Computed values

Formula & System & Functional & Remark & Result \\
\hline
β-Si3N4(0001) with 6.0 OH and 6.0 NH per nm² & etch step (*N)2(*NH)SiF + HF(g) → (*N)(*NH)SiF2 + *NH (HF breaking the Si-N back bond (to *N)), 1.50 nm² cell & HSE06-D3(BJ)//r²SCAN+rVV10 & one edge is a state of the slab's back; the surface is metastable, as it has a lower form & calculated electronic gap of the starting thin slab model, counting surface states 4.99 eV; highest occupied level of the slab relative to the vacuum level before reaction -7.22 eV; slab LUMO energy vs. vacuum before the reaction step -2.22 eV; calculated bandgap of the thin slab with surface states in the adsorbed-product configuration 5.03 eV \\
a-SiO$_{2}$ (4.1 OH/nm²) & etch step (*O)2SiF2 + HF(g) + MeOH(g) → (*O)SiF3 + *OH + CH3OH(g) (HF breaking the Si-O back bond, with MeOH as the proton's relay; once the site has reacted with 1 HF), at the Si that starts bonded to F at 1.57, F at 1.58, O at 1.60 and O at 1.61 Å, whose 1.61 Å bond breaks, 1.45 nm² cell & r²SCAN+rVV10 & one patch of a glass that a learned potential made; one site of one small amorphous model; the surface is metastable, as it has a lower form & calculated electronic gap of the starting thin slab model, counting surface states 6.33 eV; calculated E$_{LUMO}$ − E$_{HOMO}$ of the reacted thin slab (surface states counted, any gas product removed) 6.42 eV \\
I/Si(100)-(2×1) with I-Si-Si-I dimers & etch step (*Si)2(*SiI)SiI + HI(g) → (*Si)(*SiI)SiI2 + *SiH (HI breaking the Si-Si back bond), 1.18 nm² cell & HSE06-D3(BJ)//r²SCAN+rVV10 & includes the strain of a crowded layer; its k-points omit Γ, so the gap may be too wide & calculated electronic gap of the starting thin slab model, counting surface states 1.84 eV; highest occupied level of the slab relative to the vacuum level before reaction -5.86 eV; slab LUMO energy vs. vacuum before the reaction step -4.01 eV; calculated E$_{gap}$ (thin slab, incl. surface states, TS) 1.59 eV; calculated bandgap of the thin slab with surface states in the adsorbed-product configuration 1.84 eV \\